DFT results

Q: What does rev-vdW-DF2 give for the reaction Mo(cyclo[C(CHCH3)CHCHCHCHCH])(PhEt)* → Mo(PhEt)* + cyclo[C(CHCH3)CHCHCHCHCH]* on Mo(110) (PhEt: ethylbenzene) (remark: the barrier may be far too high, as the path may not begin at the reactant's lowest pose)?
A: The Mo-C bond length in the transition state (breaking bond) is 2.95 Å, the magnitude of the imaginary frequency at the transition state in the rigid-slab approximation is 72 cm-1, the q_Bader(ads) at the TS is -1.26 e and the zero-point energy contribution to the forward activation barrier is 0.09 eV.